DFT results

PBE+D3(BJ) gives Ba<sub>2</sub>SnPbO<sub>6</sub> [P4/mmm] (-1% equibiaxial strain in (100)) a calculated bandgap energy of 0.0 eV.